Simulation summary

Crystal; System; Theory; Remark; C 1s BE (vs. E_vac of the adsorbate-free surface, one-point calibration to experiment) [eV]
(101)-oriented α-cristobalite SiO2 with a single-silanol surface concentration of 4.9 × 10¹⁴ cm⁻²; "C atom (in C12H14Y; bonded to 3 H and C; one of 2 alike) of the adsorbed product of the step O-H* + Y(MeCp)3 → O-Y(MeCp)2* + MeCpH, surface coverage 0.61 nm⁻²"; HSE06 ΔSCF on r2SCAN+rVV10 geometries; "its lab check passed, but had no case like this; the product may have lower forms"; 290.04